Computed values

- InGaV$_2$As$_4$ [Amm2]: r2SCAN+rVV10 density of electronic states g(E) within roughly 0.4 eV on either side of the Fermi level 0.224 states/eV per atom, DOS spin polarization near E$_F$ 98.64 %, maximum spin magnetic moment on a single atom 1.989 μB
- AlAu [P-6m2], 3 + 3 superlattice: MS2 density of electronic states g(E) within roughly 0.4 eV on either side of the Fermi level 0.331 states/eV per atom
- Ir$_6$Zn$_3$Al$_2$Ga [Immm], [001]–[010] shear strain: +3.6%: r2SCAN+SOC density of electronic states g(E) within roughly 0.4 eV on either side of the Fermi level 0.309 states/eV per atom
- Ta8Ni3C [P422], on the lattice of Ta8Si3C: r2SCAN+rVV10 density of electronic states g(E) within roughly 0.4 eV on either side of the Fermi level 0.776 states/eV per atom